{"formula": "Al2CuRh", "sg": "Fm-3m", "xc": "r2SCAN", "remark": "without LO-TO splitting", "highest zone-center phonon frequency [cm⁻¹]": 315}
{"formula": "HfAg2In", "sg": "Fm-3m", "xc": "PBEsol", "remark": "without LO-TO splitting", "highest zone-center phonon frequency [cm⁻¹]": 140}
{"formula": "CaCu5-type Cu5Y", "xc": "PBEsol", "remark": "without LO-TO splitting", "highest zone-center phonon frequency [cm⁻¹]": 282}
{"formula": "AlB2-type TaB2", "sg": "P6/mmm", "xc": "PET-OMAD-S (machine-learned potential)", "remark": "without LO-TO splitting", "highest zone-center phonon frequency [cm⁻¹]": 777}
{"formula": "cubic boron antimonide", "xc": "PBEsol", "remark": "without LO-TO splitting", "highest zone-center phonon frequency [cm⁻¹]": 597}
{"formula": "Al2BSb3", "sg": "P3m1", "xc": "PET-OMAD-S (machine-learned potential)", "remark": "without LO-TO splitting", "highest zone-center phonon frequency [cm⁻¹]": 540}
{"formula": "Al3Cu2Ni", "sg": "P4/mmm", "xc": "PET-OMAD-S (machine-learned potential)", "remark": "without LO-TO splitting", "highest zone-center phonon frequency [cm⁻¹]": 346}
{"formula": "AgAl5", "sg": "P2/m", "xc": "r2SCAN", "remark": "without LO-TO splitting", "highest zone-center phonon frequency [cm⁻¹]": 332}